Calculated properties

With WC, we obtain for Y$_{3}$Au$_{5}$ [P$\bar{6}$2m] a calculated band gap of 0.00 eV.

Calculations on InSb$_{3}$Te$_{6}$ [Pm] with rev-vdW-DF2 yield a volume of 32.3 Å³/atom.

With DFT-PBEsol, we obtain for Sr$_{3}$YPd$_{4}$ [Cm] (remark: doubtful: it relaxed to a cell whose proportions differ from the given one's by over 8%) a volume of 24.9 Å³/atom.

Calculations on the P$_\text{Se}$ defect (site 2 of 2) in MgZnSe$_{2}$ [Pmc2$_{1}$] (substituted fraction x = 1/16) with DFT (r2SCAN) yield a net spin moment of the cell of 1 μB and a largest spin moment on one atom of 0.389 μB.

Calculations on the (110) surface of NbFeIrAl [F-43m] (8.6 Å film) with DFT (r2SCAN) yield a net magnetic moment of 0.36 μB/atom.

With DFT-PBEsol, we obtain for the (110) face of Cs$_{2}$AgGaCl$_{6}$ [Fm$\bar{3}$m] (7.2 Å thick layer) a calculated band gap of 1.95 eV.

With hybrid DFT (HSE06), we obtain for InAl$_{3}$As$_{2}$Sb$_{2}$ [Cm] a calculated widest gap near the Fermi level of 1.212 eV and a calculated gap between filled and empty levels of 1.212 eV.

Calculations on Ca$_{2}$SnTe$_{3}$ [Immm] with DFT (LDA) (remark: doubtful) yield a hole mass (harmonic mean over directions) of 0.322 m_e.

Calculations on the As$_\text{Sn}$ defect (site 3 of 8) in Sn$_{8}$Ge$_{7}$Si [P1] (substituted fraction x = 1/16) with DFT-PBEsol yield a substitution energy of 0.44 eV.

Calculations on the (11-20) surface plane of In2Zn2YLa [P-3m1] (7.0-Å-thick slab) with AM05 yield a work function of 3.23 eV.

Calculations on a neutral Ge vacancy (site 5 of 8) in Sn7SiGe8 [Cm] (48-atom cell) with HSEsol (remark: doubtful: a label or description may not fit the structure that was computed) yield a density of states within about 0.4 eV of the Fermi level of 0.152 states/eV per atom.

Calculations on Al4Se3S3 [Cm] with r²SCAN+D3(BJ) yield a mean electron effective mass of 0.54 m_e.